Simulation summary

1. Rb3La2AcTe6 [C2/m]: r2SCAN+rVV10 Rb 4p orbital occupancy per atom 6.0, barycentre of the filled part of the Rb 4p band referenced to the valence band edge Ev -10.65 eV, La 5d orbital occupancy per atom 1.8, La 4f orbital occupancy per atom 0.2, barycentre of the filled part of the La 4f band referenced to the valence band edge Ev -0.62 eV, Ac 6d orbital occupancy per atom 1.9
2. SrCaAu4In2 [R-3m]: r2SCAN Au 5d orbital occupancy per atom 9.7, occupied Au 5d band center relative to the Fermi level -4.68 eV, In 5s orbital occupancy per atom 1.5, occupied In 5s band center relative to the Fermi level -5.73 eV, In 5p orbital occupancy per atom 2.6, occupied In 5p band center relative to the Fermi level -2.95 eV